## solid C9H20BN (SMILES [BH3-][N+]12CCCCC1CCCC2), molecular crystal, space group Pnma, 4 formula units per primitive cell
rev-vdW-DF2 results
mean B-N bond length: 1.631 Å
shortest intermolecular boron–hydrogen contact distance: 2.50 Å
shortest H···H contact between neighboring molecules: 2.25 Å
shortest intermolecular carbon–boron contact distance: 3.55 Å